Simulation summary

* acetylacetone (enol) adsorbed on α-quartz SiO2(0001) with 9.7 geminal silanols per nm², non-dissociative adsorption, θ = 0.70 nm⁻²: CCSD(T)-corrected RPA+rSE//r2SCAN+rVV10 (remark: this method missed its lab check) E_ads (negative for stable adsorption) -0.57 eV
* SiH(NMe2)3 adsorbed on a free monolayer of h-BN, non-dissociative adsorption, θ = 0.74 nm⁻²: rev-vdW-DF2//r2SCAN+rVV10 (remark: not checked against measurements) E_ads (negative for stable adsorption) -0.52 eV
* N2 on Pt(111): RPBE//rev-vdW-DF2 (remark: the same calculation in rev-vdW-DF2 missed its lab check) adsorption energy (negative values indicate binding) 0.15 eV, formation energy ΔEf with respect to gaseous NH3 and H2 1.76 eV
* HfBr4 adsorbate on the clean (0001) surface of ruthenium, non-dissociative adsorption, θ = 0.99 nm⁻²: r2SCAN+rVV10 (remark: this method missed its lab check) E_ads (negative for stable adsorption) -3.73 eV
* SiF3CH3 adsorbed on Ni-terminated δ-Ni2Si(100) (axes b < a < c): RPBE//rev-vdW-DF2 (remark: the same calculation in rev-vdW-DF2 missed its lab check) adsorption energy (negative values indicate binding) 0.15 eV, formation energy (gas-phase reference states: CH4, SiH4, HF, H2) -3.23 eV
* OH adsorbed on bare TiN(100), coverage 0.86 per nm², intact: r2SCAN+rVV10 (remark: this method missed its lab check) E_ads (negative for stable adsorption) -4.07 eV
* Al(CH3CH(CH2)CH3)Cl2 on the Al-terminated Al3Ta(110) surface: RPBE//rev-vdW-DF2 (remark: the same calculation in rev-vdW-DF2 missed its lab check) adsorption energy (negative values indicate binding) -0.97 eV, ΔE_form (ref. Al(s), CH4(g), HCl(g), H2(g)) 0.09 eV
* GaMe3 adsorbed on hydroxylated monoclinic HfO2(-111), with 2.3 terminal OH and 2.3 bridging OH per nm², non-dissociative adsorption, θ = 0.76 nm⁻²: RPBE-D3//r2SCAN+rVV10 (remark: not checked against measurements) E_ads (negative for stable adsorption) -0.95 eV
* HNMe2 adsorbed on bare CoSi2(111), ending in a Si-Co-Si trilayer, coverage 0.91 per nm², intact: r2SCAN+rVV10 (remark: not checked against measurements) E_ads (negative for stable adsorption) -1.53 eV
* MoF6 on the Ge(100)-(2×1):Cl surface, one Cl on every dimer atom, non-dissociative adsorption, θ = 0.78 nm⁻²: RPBE-D3//r2SCAN+rVV10 (remark: not checked against measurements; the gap nearly closes, so it's sensitive to the cell and method) E_ads (negative for stable adsorption) -0.20 eV
* SiH2(NEt2)2 adsorbed on bare α-Al2O3(0001), non-dissociative adsorption, θ = 0.73 nm⁻²: HSE06-D3//r2SCAN+rVV10 (remark: not checked against measurements; partly dissociated, with a bond stretched by over 18%) E_ads (negative for stable adsorption) -3.61 eV
* EtNH2 adsorbed on bare anatase TiO2(101), non-dissociative adsorption, θ = 0.86 nm⁻²: rev-vdW-DF2//r2SCAN+rVV10 E_ads (negative for stable adsorption) -1.36 eV
* CF3COOH on the diamond (100) (2×1) reconstructed surface with each dimer atom capped by one H, non-dissociative adsorption, θ = 0.99 nm⁻²: RPBE-D3//r2SCAN+rVV10 (remark: not checked against measurements) E_ads (negative for stable adsorption) -0.26 eV
* NiCp2 adsorbed on Ni/Si-terminated NiSi(111) precovered with 1.9 (Cp) per nm², periodic surface cell of 1.54 square nanometres: RPBE//rev-vdW-DF2 (remark: the same calculation in rev-vdW-DF2 missed its lab check on clean surfaces) adsorption energy (negative values indicate binding) -0.13 eV, coverage-induced change in adsorption energy from the clean surface (positive if weaker) 0.54 eV
* EtSH adsorbed on bare wurtzite ZnO(10-10), non-dissociative adsorption, θ = 0.75 nm⁻²: RPBE-D3//r2SCAN+rVV10 (remark: not checked against measurements; at best metastable, as a reacted form is lower in r2SCAN+rVV10) E_ads (negative for stable adsorption) -1.18 eV
* Si2H6 adsorbed on Ir(111) precovered with 1.9 acac per nm², 1.61 nm² cell, acac: acetylacetonate: rev-vdW-DF2 (remark: this method missed its lab check on clean surfaces; an adsorbed state may be short-lived; only a state on top of the layer, and a chemisorbed one may have been missed; it may split as it lands) adsorption energy (negative values indicate binding) -0.25 eV